Simulation summary

Task: estimate the PET-MAD-S 1.6 (machine-learned potential) result for Ti2IrRh5 in I4/mmm, No. 139.
Answer: bulk modulus 222 GPa

Task: estimate the PBEsol result for TaNb4CN4 in I4mm, No. 107.
Answer: bulk modulus 326 GPa

Q: What does PET-OMat-S (machine-learned potential) give for V6CrOs4Ru in Imm2, No. 44?
A: The bulk modulus is 263 GPa.

Q: What does PET-MAD-S 1.6 (machine-learned potential) give for Ti2GaC in R-3m, No. 166?
A: The bulk modulus is 139 GPa.

Task: estimate the SevenNet-l3i5 (machine-learned potential) result for Sc2Zr2Ag in I4/mmm, No. 139.
Answer: bulk modulus 64 GPa

Task: estimate the r2SCAN result for Ca2Zn2CuAl in Cmcm.
Answer: bulk modulus 60 GPa

Task: estimate the r2SCAN result for Fe2Ir2O7 in Fd-3m, No. 227 (remark: not the ground state).
Answer: bulk modulus 215 GPa

Q: What does PBEsol give for Cs2K4IBr5 in Cmmm, No. 65?
A: The bulk modulus is 13 GPa.

Task: estimate the PET-OMat-S (machine-learned potential) result for Mn2VGeN in I4/mcm, No. 140.
Answer: bulk modulus 132 GPa

Q: What does PET-MAD-S 1.6+D3(BJ) (machine-learned potential) give for HfS3 in P21/m, No. 11?
A: The bulk modulus is 40 GPa.

Q: What does rVV10 give for AuTlBr4 in C2/m, No. 12?
A: The bulk modulus is 18 GPa.

Q: What does PET-MAD-S 1.6 (machine-learned potential) give for Mg2Sn5 in P4/mbm, No. 127?
A: The bulk modulus is 47 GPa.

Task: estimate the PET-OMat-S (machine-learned potential) result for Ru2RhCo2Al5 in Pm, No. 6.
Answer: bulk modulus 185 GPa

Task: estimate the PBEsol result for PdIn2 in I4/mcm, No. 140.
Answer: bulk modulus 93 GPa

Q: What does MACE-MPA-0+D3(BJ) (machine-learned potential) give for BaSrBi4O8 in Cm, No. 8?
A: The bulk modulus is 23 GPa.

Q: What does HISS give for Zr4AlN2 in Cmcm?
A: The bulk modulus is 181 GPa.